Simulation summary

formula & space group & functional & density [g/cc] \\
\hline
La2FeRhSi4 & Amm2 & r2SCAN & 6.03 \\
EuPd$_{2}$Sb$_{2}$ & No. 129 & r2SCAN & 8.81 \\